{"formula": "tetragonal IrO2(100)/orthorhombic ZrGeTe4(010)", "xc": "r²SCAN+rVV10", "remark": "this method failed a lab check: work of separation", "work of separation [J/m²]": 0.68}
{"formula": "Pm-3m SrTiO3(110) on Cmc21 HfGeTe4(010)", "xc": "r²SCAN+rVV10", "work of separation [J/m²]": 0.36, "shortest distance across [Å]": 2.78, "interface dipole [eV]": 0.04}